pseudomorphic Si on Si0.75Ge0.25(001), interstitial H (charge -1; 7.7 Å into the Si0.75Ge0.25 from the interface; nearest its centre are H at 0.0 Å, Si at 1.7 Å and Si at 2.4 Å) in a stack
functional: PBEsol on HSE06 geometries
remark: atoms' shifts narrowly missed their lab check; one small model of the interface
change in initial-state Ge 2p binding energy caused by the defect at one atom 4.3 Å from its centre: -0.56 eV
defect-induced Si 2p core-level binding energy shift (initial-state approximation, mean of 5 atoms at 4.4 Å from the defect centre): -0.21 eV